First-principles data

Calculations on the reaction O-H* + HfCl4 → O-HfCl3* + HCl at a full inhibitor layer of butanoic acid (bound by nPrCOOH + OH* → C4H7O2* + H2O; 3.4 per nm²) on OH-terminated amorphous SiO2 (4.1 OH nm⁻²) (cell footprint 1.45 nm², gas pressure set to 10 Pa) with transition-state theory on rev-vdW-DF2//r²SCAN+rVV10 (remark: not checked against measurements; from a constrained structure, not a true saddle; one patch of a glass that a learned potential made; the slab has a lower form; with estimated vibrations) yield a lg(k/s⁻¹) for the reaction starting from the adsorbed state, 250 °C of -5.9.